Relaxed structures from a DFT study of these cases:
- MoF6 adsorbed on a full inhibitor layer of bis(dimethylamino)dimethylsilane (bound by SiMe2(NMe2)2 → SiC6H17N2* + ½ H2; 2.0 per nm²) on bare Mo(110)
- the reaction MoF6 → MoF4* + F* + F* at a full inhibitor layer of bis(dimethylamino)dimethylsilane (bound by SiMe2(NMe2)2 → SiC6H17N2* + ½ H2; 2.0 per nm²) on bare Mo(110)
- MoF6 adsorbed on a full inhibitor layer of bis(dimethylamino)dimethylsilane (bound by SiMe2(NMe2)2 → SiC6H17N2* + ½ H2; 2.0 per nm²), less one molecule per cell, on bare Mo(110)
- the reaction MoF6 → MoF4* + F* + F* at a full inhibitor layer of bis(dimethylamino)dimethylsilane (bound by SiMe2(NMe2)2 → SiC6H17N2* + ½ H2; 2.0 per nm²), less one molecule per cell, on bare Mo(110)

They can include metastable forms and reference structures, such as a clean host or a free molecule. Learned potentials proposed many of the starting structures, and made any amorphous part.

A slab (C18F6H51Mo89N6Si3), relaxed in r2SCAN+rVV10 with the first 44 atoms held:
173
Lattice="12.9631 0 0 -6.1003 11.8623 0 0 0 27.5" pbc="T T F"
Mo 6.482 0 6
Mo 9.15 0.539 6
Mo 11.819 1.078 6
Mo 1.525 1.618 6
Mo 4.194 2.157 6
Mo 6.863 2.696 6
Mo 9.532 3.235 6
Mo -0.762 3.774 6
Mo 1.906 4.314 6
Mo 4.575 4.853 6
Mo 7.244 5.392 6
Mo -3.05 5.931 6
Mo -0.381 6.47 6
Mo 2.288 7.01 6
Mo 4.957 7.549 6
Mo 7.625 8.088 6
Mo -2.669 8.627 6
Mo 0 9.166 6
Mo 2.669 9.706 6
Mo 5.338 10.245 6
Mo -4.957 10.784 6
Mo -2.288 11.323 6
Mo 0 0 8.223
Mo 2.669 0.539 8.223
Mo 5.338 1.078 8.223
Mo 8.007 1.618 8.223
Mo 10.676 2.157 8.223
Mo 0.381 2.696 8.223
Mo 3.05 3.235 8.223
Mo 5.719 3.774 8.223
Mo 8.388 4.314 8.223
Mo -1.906 4.853 8.223
Mo 0.763 5.392 8.223
Mo 3.431 5.931 8.223
Mo 6.1 6.47 8.223
Mo 8.769 7.01 8.223
Mo -1.525 7.549 8.223
Mo 1.144 8.088 8.223
Mo 3.813 8.627 8.223
Mo 6.482 9.166 8.223
Mo -3.813 9.706 8.223
Mo -1.144 10.245 8.223
Mo 1.525 10.784 8.223
Mo 4.194 11.323 8.223
Mo 6.873 2.688 10.427
Mo -0.379 6.457 10.445
Mo 2.261 7.022 10.422
Mo 5.36 10.238 10.443
Mo -4.971 10.793 10.439
Mo 6.481 0.005 10.459
Mo 9.165 0.545 10.475
Mo 11.816 1.079 10.47
Mo 1.543 1.626 10.472
Mo 4.203 2.154 10.454
Mo 9.516 3.233 10.474
Mo -0.788 3.758 10.466
Mo 1.91 4.318 10.468
Mo 4.559 4.849 10.455
Mo 7.256 5.408 10.479
Mo -3.042 5.94 10.477
Mo 4.94 7.541 10.469
Mo 7.629 8.094 10.475
Mo -2.679 8.617 10.483
Mo -0.009 9.164 10.458
Mo 2.671 9.714 10.456
Mo -2.293 11.313 10.462
Mo 5.657 3.797 12.541
Mo 0.809 5.377 12.544
Mo 2.685 0.56 12.569
Mo 5.34 1.092 12.579
Mo 7.98 1.647 12.639
Mo 0.367 2.702 12.57
Mo 8.408 4.345 12.589
Mo -1.934 4.835 12.589
Mo 3.463 5.908 12.623
Mo 6.112 6.511 12.625
Mo 1.164 8.055 12.56
Mo 3.809 8.605 12.568
Mo 6.484 9.174 12.572
Mo -3.759 9.704 12.626
Mo -1.152 10.294 12.628
Mo 1.541 10.717 12.621
Mo 4.142 11.323 12.603
Mo 6.846 11.858 12.592
Mo 10.702 2.118 12.744
Mo 3.011 3.191 12.733
Mo -1.49 7.505 12.652
Mo 8.71 7.051 12.766
C 4.935 5.32 14.321
H 5.574 4.358 14.433
C -2.659 10.062 14.592
C 3.089 10.91 14.58
H -1.561 10.318 14.702
H 1.996 10.646 14.699
H 5.724 11.491 14.717
H 0.786 2.93 14.802
H 5.63 6.082 14.763
H -2.245 5.499 14.946
N 7.945 1.655 15.019
H 8.808 3.581 14.982
H 1.135 4.682 15.049
N -1.405 7.448 15.012
H 7.722 9.562 15.035
H -0.042 0.997 15.094
N 10.848 1.5 15.124
H 5.858 1.608 15.078
N 2.809 3.406 15.13
H 0.702 7.439 15.133
H 6.589 8.192 15.15
H 3.575 10.076 15.105
H -3.134 10.883 15.146
H 3.747 7.603 15.239
N 8.633 7.624 15.177
H 6.601 0.025 15.336
C 11.961 0.531 15.344
H 7.061 3.539 15.25
H -0.508 5.579 15.294
H -0.023 9.051 15.308
H 2.394 1.353 15.386
C 1.386 3.669 15.368
Si 9.332 0.629 15.524
C 8.001 3.047 15.497
C -1.468 6.055 15.488
Si -2.786 8.482 15.54
C 7.547 8.591 15.512
C 6.694 1.086 15.564
H 4.098 1.773 15.567
H -1.014 3.224 15.626
C -0.142 7.999 15.565
Si 3.844 4.779 15.732
C 3.089 2.1 15.786
H 9.036 5.624 15.791
H 7.344 6.09 15.819
C 11.139 2.635 16.045
C 8.359 6.437 16.022
H 10.282 3.287 16.161
C 3.354 7.435 16.249
H 12.017 0.205 16.386
H 1.107 3.524 16.418
N 2.892 6.063 16.384
H 2.522 8.133 16.397
H 6.618 1.239 16.649
H 8.146 3.108 16.586
H -1.669 5.99 16.568
H 7.476 8.756 16.594
H -0.108 7.881 16.656
H 2.939 2.149 16.866
H 5.494 3.23 16.859
F -4.704 11.338 16.88
H 11.445 2.265 17.028
H 4.133 7.694 16.984
C 4.893 4.098 17.125
H 8.431 6.685 17.089
C 9.246 0.418 17.375
C -2.643 8.681 17.387
H 5.574 4.887 17.461
H -1.867 9.414 17.623
H 2.298 11.646 17.646
C 2.267 5.846 17.686
H 2.011 4.796 17.838
H 1.342 6.428 17.766
H -3.562 9.073 17.823
H 4.048 11.799 17.757
H 9.137 1.362 17.917
F 0.768 1.857 17.912
H -2.395 7.756 17.915
H 4.283 3.81 17.984
H 2.924 6.149 18.512
F 6.186 11.577 18.512
Mo 1.163 0.145 18.657
F 2.996 0.569 18.658
F -4.606 10.289 19.334
F 0.937 0.838 20.363

A slab (C18F6H51Mo89N6Si3), relaxed in r2SCAN+rVV10 with the first 44 atoms held:
173
Lattice="12.9631 0 0 -6.1003 11.8623 0 0 0 27.5" pbc="T T F"
Mo 6.482 0 6
Mo 9.15 0.539 6
Mo 11.819 1.078 6
Mo 1.525 1.618 6
Mo 4.194 2.157 6
Mo 6.863 2.696 6
Mo 9.532 3.235 6
Mo -0.762 3.774 6
Mo 1.906 4.314 6
Mo 4.575 4.853 6
Mo 7.244 5.392 6
Mo -3.05 5.931 6
Mo -0.381 6.47 6
Mo 2.288 7.01 6
Mo 4.957 7.549 6
Mo 7.625 8.088 6
Mo -2.669 8.627 6
Mo 0 9.166 6
Mo 2.669 9.706 6
Mo 5.338 10.245 6
Mo -4.957 10.784 6
Mo -2.288 11.323 6
Mo 0 0 8.223
Mo 2.669 0.539 8.223
Mo 5.338 1.078 8.223
Mo 8.007 1.618 8.223
Mo 10.676 2.157 8.223
Mo 0.381 2.696 8.223
Mo 3.05 3.235 8.223
Mo 5.719 3.774 8.223
Mo 8.388 4.314 8.223
Mo -1.906 4.853 8.223
Mo 0.763 5.392 8.223
Mo 3.431 5.931 8.223
Mo 6.1 6.47 8.223
Mo 8.769 7.01 8.223
Mo -1.525 7.549 8.223
Mo 1.144 8.088 8.223
Mo 3.813 8.627 8.223
Mo 6.482 9.166 8.223
Mo -3.813 9.706 8.223
Mo -1.144 10.245 8.223
Mo 1.525 10.784 8.223
Mo 4.194 11.323 8.223
Mo -0.794 3.753 10.441
Mo 1.891 4.296 10.449
Mo 7.282 5.419 10.436
Mo -0.388 6.446 10.407
Mo -4.973 10.797 10.44
Mo 6.486 0.001 10.464
Mo 9.161 0.548 10.484
Mo 11.818 1.085 10.469
Mo 1.54 1.633 10.467
Mo 4.186 2.153 10.468
Mo 6.869 2.698 10.458
Mo 9.53 3.235 10.473
Mo 4.585 4.832 10.451
Mo -3.044 5.947 10.466
Mo 2.286 7.05 10.45
Mo 4.95 7.527 10.473
Mo 7.622 8.096 10.483
Mo -2.683 8.625 10.48
Mo -0.003 9.168 10.477
Mo 2.675 9.725 10.496
Mo 5.336 10.219 10.454
Mo -2.291 11.311 10.454
Mo 5.794 3.809 12.476
Mo 0.735 5.358 12.503
Mo 1.045 8.014 12.532
Mo 2.584 0.588 12.591
Mo 5.299 1.041 12.578
Mo 7.991 1.638 12.627
Mo 0.442 2.701 12.629
Mo 8.449 4.343 12.584
Mo -1.916 4.828 12.596
Mo 3.373 5.884 12.604
Mo -1.479 7.526 12.619
Mo 6.496 9.182 12.554
Mo -1.18 10.363 12.635
Mo 4.159 11.381 12.613
Mo 6.813 11.834 12.566
Mo 10.748 2.152 12.739
Mo 6.154 6.427 12.656
Mo 8.736 7.032 12.728
Mo -3.756 9.717 12.655
Mo 1.557 10.784 12.688
Mo 3.015 3.236 12.842
Mo 3.923 8.517 12.8
F 4.865 2.701 14.04
F 2.033 9.002 14.047
H 2.117 1.046 14.631
C 2.105 2.18 14.609
F 3.358 4.819 14.558
C -2.594 9.998 14.614
C 3.055 11.269 14.615
H 1.013 2.43 14.736
Mo 4.087 6.832 14.712
H -1.483 10.214 14.702
H 8.732 3.856 14.848
H -2.441 5.54 14.767
F 5.9 6.01 14.812
H 1.957 11.097 14.752
H -0.659 5.418 14.921
F 4.639 8.784 14.947
H 7.726 9.472 14.948
H 5.584 11.573 14.902
N -1.41 7.37 14.969
N 10.894 1.688 15.132
N 7.923 1.915 15.07
H 6.97 3.797 15.15
H 0.693 7.242 15.108
H 3.493 10.402 15.112
H -3.023 10.856 15.141
H -0.069 0.987 15.171
C -1.55 5.949 15.276
N 8.688 7.587 15.28
H 6.644 8.126 15.341
C 11.899 0.64 15.446
H 5.839 1.661 15.379
C 7.929 3.342 15.405
H 0.052 8.857 15.433
Si 9.336 0.943 15.551
H -0.778 3.278 15.597
C -0.125 7.792 15.578
Si -2.725 8.423 15.552
C 7.61 8.568 15.561
H 6.787 0.226 15.737
C 6.775 1.312 15.798
H 1.13 4.65 15.803
C 11.241 2.866 15.948
H 10.472 3.626 15.854
H 7.476 6.03 16.016
F 2.689 7.161 15.973
H 5.061 3.433 16.203
H 9.203 5.706 16.153
C 8.443 6.472 16.23
Si 2.71 2.442 16.43
H -1.64 5.759 16.355
H 11.912 0.417 16.52
H 8.108 3.515 16.478
H -0.104 7.557 16.649
H 7.608 8.864 16.621
H -4.375 11.062 16.668
H 6.813 1.606 16.853
C 4.208 3.48 16.869
C 1.057 4.534 16.889
H 3.878 4.521 16.896
H -1.558 11.402 16.932
H 11.361 2.595 17.005
N 2.921 0.897 17.182
H 0.04 4.792 17.204
H 0.862 0.606 17.306
N 1.372 3.174 17.286
H 1.736 5.278 17.331
H 8.431 6.843 17.262
C 1.782 0.03 17.386
C 9.288 0.777 17.425
C -2.507 8.587 17.412
C 4.174 0.324 17.61
H -1.641 9.209 17.643
H 8.478 0.11 17.725
H 4.941 1.093 17.677
H 10.211 0.344 17.814
H 9.137 1.733 17.936
H 4.524 3.215 17.883
H -2.359 7.62 17.901
H -3.375 9.062 17.876
H -4.287 11.451 18.393
H -2.033 11.733 18.605
C 1.335 3.064 18.734
H 1.601 2.059 19.056
H 0.324 3.289 19.098
H 2.02 3.773 19.228

A slab (C18F6H51Mo89N6Si3, net moment 0.7 μB), relaxed in r2SCAN+rVV10 with the first 44 atoms held:
173
Lattice="12.9631 0 0 -6.1003 11.8623 0 0 0 27.5" pbc="T T F"
Mo 6.482 0 6
Mo 9.15 0.539 6
Mo 11.819 1.078 6
Mo 1.525 1.618 6
Mo 4.194 2.157 6
Mo 6.863 2.696 6
Mo 9.532 3.235 6
Mo -0.762 3.774 6
Mo 1.906 4.314 6
Mo 4.575 4.853 6
Mo 7.244 5.392 6
Mo -3.05 5.931 6
Mo -0.381 6.47 6
Mo 2.288 7.01 6
Mo 4.957 7.549 6
Mo 7.625 8.088 6
Mo -2.669 8.627 6
Mo 0 9.166 6
Mo 2.669 9.706 6
Mo 5.338 10.245 6
Mo -4.957 10.784 6
Mo -2.288 11.323 6
Mo 0 0 8.223
Mo 2.669 0.539 8.223
Mo 5.338 1.078 8.223
Mo 8.007 1.618 8.223
Mo 10.676 2.157 8.223
Mo 0.381 2.696 8.223
Mo 3.05 3.235 8.223
Mo 5.719 3.774 8.223
Mo 8.388 4.314 8.223
Mo -1.906 4.853 8.223
Mo 0.763 5.392 8.223
Mo 3.431 5.931 8.223
Mo 6.1 6.47 8.223
Mo 8.769 7.01 8.223
Mo -1.525 7.549 8.223
Mo 1.144 8.088 8.223
Mo 3.813 8.627 8.223
Mo 6.482 9.166 8.223
Mo -3.813 9.706 8.223
Mo -1.144 10.245 8.223
Mo 1.525 10.784 8.223
Mo 4.194 11.323 8.223
Mo -0.795 3.753 10.441
Mo 1.888 4.296 10.446
Mo 7.282 5.418 10.434
Mo -0.388 6.448 10.408
Mo -4.973 10.796 10.439
Mo 6.486 0.003 10.464
Mo 9.162 0.549 10.485
Mo 11.818 1.086 10.468
Mo 1.54 1.632 10.469
Mo 4.185 2.153 10.469
Mo 6.87 2.698 10.458
Mo 9.53 3.236 10.474
Mo 4.584 4.832 10.45
Mo -3.044 5.947 10.467
Mo 2.287 7.049 10.45
Mo 4.951 7.53 10.472
Mo 7.622 8.094 10.485
Mo -2.683 8.625 10.48
Mo -0.002 9.169 10.477
Mo 2.675 9.727 10.496
Mo 5.337 10.22 10.454
Mo -2.291 11.311 10.454
Mo 5.788 3.813 12.479
Mo 0.74 5.362 12.5
Mo 1.046 8.018 12.537
Mo 2.586 0.588 12.593
Mo 5.298 1.043 12.578
Mo 7.99 1.639 12.628
Mo 0.441 2.7 12.629
Mo 8.446 4.344 12.582
Mo -1.919 4.829 12.596
Mo 3.372 5.88 12.594
Mo 6.15 6.422 12.646
Mo -1.478 7.527 12.618
Mo 6.495 9.187 12.56
Mo -1.177 10.364 12.634
Mo 4.159 11.382 12.616
Mo 6.813 11.832 12.564
Mo 10.752 2.154 12.743
Mo 8.737 7.033 12.725
Mo -3.757 9.718 12.654
Mo 1.557 10.786 12.687
Mo 3.015 3.236 12.838
Mo 3.92 8.522 12.79
F 4.858 2.71 14.045
F 2.031 9 14.057
H 2.107 1.05 14.63
C 2.098 2.184 14.604
F 3.335 4.833 14.556
C -2.589 10.003 14.613
C 3.054 11.272 14.615
H 1.005 2.436 14.731
Mo 4.064 6.842 14.737
H -1.477 10.214 14.699
H 8.736 3.863 14.844
H -2.443 5.544 14.764
F 5.913 6.089 14.812
H 1.957 11.098 14.753
H -0.661 5.419 14.921
F 4.656 8.796 14.92
H 7.739 9.484 14.945
H 5.582 11.572 14.927
N -1.408 7.372 14.968
N 10.893 1.692 15.133
N 7.924 1.922 15.064
H 6.972 3.806 15.138
H 0.694 7.242 15.113
H 3.496 10.406 15.111
H -3.013 10.862 15.141
H -0.071 0.991 15.169
C -1.552 5.951 15.273
N 8.691 7.594 15.28
H 6.649 8.143 15.341
H 5.841 1.697 15.391
C 7.93 3.349 15.398
H 0.053 8.857 15.438
C 11.9 0.647 15.455
Si 9.335 0.947 15.55
H -0.788 3.291 15.592
C -0.125 7.792 15.58
Si -2.722 8.428 15.551
C 7.617 8.581 15.559
H 6.766 0.238 15.704
C 6.774 1.323 15.793
H 1.111 4.648 15.82
C 11.236 2.873 15.947
H 10.462 3.628 15.857
H 7.48 6.037 16.015
F 2.677 7.15 16.025
H 5.048 3.457 16.202
H 9.207 5.718 16.162
C 8.444 6.482 16.232
Si 2.703 2.446 16.426
H -1.644 5.762 16.353
H 11.918 0.44 16.532
H 8.105 3.524 16.472
H 7.617 8.879 16.619
H -0.106 7.556 16.651
H -4.373 11.063 16.655
H 6.828 1.591 16.854
C 4.193 3.495 16.867
C 1.039 4.524 16.904
H 3.854 4.533 16.897
H -1.547 11.409 16.932
H 11.363 2.603 17.004
N 2.925 0.898 17.169
H 0.02 4.773 17.222
H 0.868 0.602 17.31
N 1.363 3.163 17.29
H 8.426 6.856 17.263
C 1.79 0.027 17.377
C 9.288 0.783 17.425
H 1.713 5.269 17.351
C -2.503 8.592 17.411
C 4.181 0.335 17.602
H -1.64 9.217 17.643
H 8.495 0.095 17.724
H 4.943 1.108 17.661
H 10.222 0.374 17.814
H 9.112 1.735 17.934
H 4.51 3.23 17.881
H -2.351 7.625 17.899
H -3.373 9.062 17.875
H -4.269 11.442 18.38
H -2.023 11.753 18.602
C 1.328 3.04 18.738
H 1.612 2.036 19.051
H 0.313 3.242 19.105
H 2 3.756 19.238

A slab (C12F6H34Mo89N4Si2), relaxed in r2SCAN+rVV10 with the first 44 atoms held:
147
Lattice="12.9631 0 0 -6.1003 11.8623 0 0 0 25" pbc="T T F"
Mo 6.482 0 6
Mo 9.15 0.539 6
Mo 11.819 1.078 6
Mo 1.525 1.618 6
Mo 4.194 2.157 6
Mo 6.863 2.696 6
Mo 9.532 3.235 6
Mo -0.762 3.774 6
Mo 1.906 4.314 6
Mo 4.575 4.853 6
Mo 7.244 5.392 6
Mo -3.05 5.931 6
Mo -0.381 6.47 6
Mo 2.288 7.01 6
Mo 4.957 7.549 6
Mo 7.625 8.088 6
Mo -2.669 8.627 6
Mo 0 9.166 6
Mo 2.669 9.706 6
Mo 5.338 10.245 6
Mo -4.957 10.784 6
Mo -2.288 11.323 6
Mo 0 0 8.223
Mo 2.669 0.539 8.223
Mo 5.338 1.078 8.223
Mo 8.007 1.618 8.223
Mo 10.676 2.157 8.223
Mo 0.381 2.696 8.223
Mo 3.05 3.235 8.223
Mo 5.719 3.774 8.223
Mo 8.388 4.314 8.223
Mo -1.906 4.853 8.223
Mo 0.763 5.392 8.223
Mo 3.431 5.931 8.223
Mo 6.1 6.47 8.223
Mo 8.769 7.01 8.223
Mo -1.525 7.549 8.223
Mo 1.144 8.088 8.223
Mo 3.813 8.627 8.223
Mo 6.482 9.166 8.223
Mo -3.813 9.706 8.223
Mo -1.144 10.245 8.223
Mo 1.525 10.784 8.223
Mo 4.194 11.323 8.223
Mo 4.206 2.161 10.449
Mo 6.874 2.704 10.446
Mo 4.592 4.839 10.432
Mo -0.38 6.473 10.443
Mo 2.249 7.042 10.409
Mo 4.963 7.54 10.447
Mo 5.349 10.231 10.435
Mo -4.976 10.788 10.446
Mo 6.486 0.012 10.459
Mo 9.168 0.55 10.468
Mo 11.822 1.077 10.463
Mo 1.534 1.609 10.456
Mo 9.522 3.227 10.463
Mo -0.772 3.76 10.475
Mo 1.893 4.305 10.457
Mo 7.254 5.402 10.496
Mo -3.04 5.943 10.49
Mo 7.622 8.079 10.477
Mo -2.682 8.621 10.485
Mo -0.011 9.166 10.47
Mo 2.674 9.71 10.474
Mo -2.292 11.316 10.454
Mo 3.422 5.895 12.516
Mo -0.004 0.015 12.574
Mo 2.686 0.547 12.566
Mo 5.339 1.066 12.557
Mo 0.343 2.703 12.611
Mo 5.743 3.757 12.61
Mo 8.421 4.336 12.603
Mo -1.97 4.859 12.556
Mo 0.818 5.39 12.603
Mo 1.138 8.006 12.614
Mo 3.808 8.633 12.601
Mo 6.436 9.164 12.558
Mo -3.761 9.702 12.622
Mo -1.156 10.311 12.63
Mo 1.511 10.806 12.606
Mo 4.144 11.33 12.617
Mo 8.002 1.654 12.657
Mo 10.713 2.1 12.72
Mo 3.054 3.145 12.651
Mo 6.086 6.507 12.709
Mo -1.464 7.537 12.666
Mo 8.701 7.078 12.755
F 2.466 8.366 14.241
F 0.484 4.088 14.255
C -2.664 10.111 14.588
C 3.107 11.019 14.595
F 5.556 3.812 14.737
Mo 4.025 5.105 14.686
H -1.56 10.341 14.693
H 2.004 10.811 14.705
F 2.978 3.401 14.837
H 9.011 3.638 14.922
H -2.207 5.545 14.949
F 5.546 6.409 14.936
H 5.719 11.458 14.855
H 0.032 0.947 14.974
H 7.741 9.611 15.014
N 10.964 1.544 15.138
N 8.039 1.774 15.069
N -1.402 7.499 15.068
H 6.582 8.259 15.104
H 3.544 10.158 15.113
H -3.112 10.959 15.125
H 5.925 1.748 15.241
N 8.627 7.669 15.169
H 0.696 7.47 15.344
C 12.043 0.546 15.362
H 7.31 3.72 15.434
H -0.487 5.632 15.384
H -0.007 9.092 15.382
H 6.695 0.182 15.518
Si 9.409 0.723 15.522
C 8.233 3.163 15.536
C -1.459 6.098 15.532
Si -2.798 8.524 15.521
C 7.537 8.64 15.479
C 6.79 1.254 15.689
C -0.162 8.055 15.68
H -0.601 2.99 15.763
H 10.7 3.549 15.809
H 9.066 5.687 15.793
F 2.82 6.05 15.792
H 7.359 6.122 15.822
C 11.34 2.696 15.996
C 8.366 6.48 16.02
H 12.187 0.343 16.433
H 8.542 3.203 16.591
H -1.717 6.029 16.6
H 7.434 8.779 16.564
H 6.781 1.454 16.768
H -0.207 7.984 16.773
H 11.283 2.428 17.059
H 8.443 6.738 17.085
C 9.363 0.477 17.384
C -2.729 8.793 17.381
H -1.916 9.481 17.623
H 2.421 11.695 17.647
H -3.651 9.253 17.743
H 4.167 11.833 17.729
H 9.265 1.402 17.958
H -2.569 7.878 17.957

A slab (C12F6H34Mo89N4Si2), relaxed in r2SCAN+rVV10 with the first 44 atoms held:
147
Lattice="12.9631 0 0 -6.1003 11.8623 0 0 0 25" pbc="T T F"
Mo 6.482 0 6
Mo 9.15 0.539 6
Mo 11.819 1.078 6
Mo 1.525 1.618 6
Mo 4.194 2.157 6
Mo 6.863 2.696 6
Mo 9.532 3.235 6
Mo -0.762 3.774 6
Mo 1.906 4.314 6
Mo 4.575 4.853 6
Mo 7.244 5.392 6
Mo -3.05 5.931 6
Mo -0.381 6.47 6
Mo 2.288 7.01 6
Mo 4.957 7.549 6
Mo 7.625 8.088 6
Mo -2.669 8.627 6
Mo 0 9.166 6
Mo 2.669 9.706 6
Mo 5.338 10.245 6
Mo -4.957 10.784 6
Mo -2.288 11.323 6
Mo 0 0 8.223
Mo 2.669 0.539 8.223
Mo 5.338 1.078 8.223
Mo 8.007 1.618 8.223
Mo 10.676 2.157 8.223
Mo 0.381 2.696 8.223
Mo 3.05 3.235 8.223
Mo 5.719 3.774 8.223
Mo 8.388 4.314 8.223
Mo -1.906 4.853 8.223
Mo 0.763 5.392 8.223
Mo 3.431 5.931 8.223
Mo 6.1 6.47 8.223
Mo 8.769 7.01 8.223
Mo -1.525 7.549 8.223
Mo 1.144 8.088 8.223
Mo 3.813 8.627 8.223
Mo 6.482 9.166 8.223
Mo -3.813 9.706 8.223
Mo -1.144 10.245 8.223
Mo 1.525 10.784 8.223
Mo 4.194 11.323 8.223
Mo 4.24 2.127 10.396
Mo 6.874 2.719 10.439
Mo 5.351 10.246 10.436
Mo -4.968 10.793 10.434
Mo 6.496 -0.001 10.47
Mo 9.166 0.556 10.484
Mo 11.824 1.088 10.472
Mo 1.526 1.611 10.453
Mo 9.526 3.233 10.48
Mo -0.773 3.77 10.496
Mo 1.887 4.324 10.451
Mo 4.58 4.849 10.455
Mo 7.25 5.397 10.47
Mo -3.04 5.938 10.476
Mo -0.39 6.46 10.454
Mo 2.277 6.998 10.459
Mo 4.939 7.553 10.451
Mo 7.632 8.095 10.462
Mo -2.682 8.617 10.48
Mo -0.003 9.148 10.466
Mo 2.67 9.718 10.461
Mo -2.297 11.302 10.453
Mo 5.386 1.078 12.5
Mo 3.095 3.202 12.455
Mo 6.088 6.482 12.546
Mo 0.014 0.005 12.551
Mo 2.654 0.543 12.622
Mo 8.374 4.347 12.587
Mo -1.944 4.849 12.612
Mo 1.134 8.076 12.575
Mo 3.799 8.632 12.561
Mo 6.479 9.183 12.575
Mo -3.758 9.736 12.604
Mo -1.142 10.277 12.626
Mo 1.54 10.716 12.624
Mo 4.145 11.338 12.625
Mo 7.969 1.665 12.658
Mo 0.355 2.671 12.686
Mo 5.689 3.846 12.688
Mo 0.787 5.386 12.658
Mo 3.458 5.992 12.676
Mo 8.693 7.064 12.732
Mo -1.52 7.514 12.657
Mo 10.719 2.12 12.755
F 3.181 1.757 14.366
C -2.712 10.1 14.595
C 3.046 10.946 14.59
F 4.814 3.7 14.68
Mo 2.651 3.966 14.703
H -1.599 10.276 14.705
H 1.949 10.683 14.691
F 0.942 2.84 14.798
F 1.089 5.245 14.808
F 3.448 5.79 14.842
H -2.49 5.57 14.915
H 6.457 8.278 14.94
H 7.632 9.634 14.853
N 7.835 1.679 15.039
H 8.607 3.65 14.991
H 5.619 11.493 15.008
H 5.718 1.617 15.148
N -1.545 7.453 15.051
N 8.486 7.682 15.109
H 3.513 10.11 15.131
H -3.132 10.96 15.133
H -0.125 1.01 15.178
N 10.782 1.549 15.168
H 0.564 7.416 15.227
H 6.502 0.029 15.315
C 7.406 8.676 15.343
H 6.876 3.521 15.393
H -0.767 5.523 15.378
H -0.151 9.022 15.444
C 11.881 0.595 15.503
Si 9.246 0.678 15.517
C 7.858 3.07 15.543
C -1.704 6.057 15.51
Si -2.92 8.506 15.506
C 6.578 1.084 15.572
H 7.099 6.185 15.617
C -0.284 7.961 15.655
H -0.916 3.109 15.796
H 10.336 3.539 15.761
H 8.776 5.682 15.789
C 8.095 6.511 15.932
C 11.04 2.752 16.001
H 7.253 8.861 16.415
F 3 3.367 16.521
H 11.94 0.434 16.588
H 8.093 3.111 16.617
H -1.981 6.001 16.573
H 6.523 1.206 16.661
H -0.278 7.797 16.74
H 8.059 6.773 16.998
H 10.967 2.513 17.069
C 9.148 0.426 17.375
C -2.886 8.731 17.368
H 2.203 11.636 17.609
H -3.773 9.272 17.707
H -2.022 9.335 17.655
H 3.944 11.789 17.752
H 9.02 1.348 17.946
H -2.837 7.795 17.929
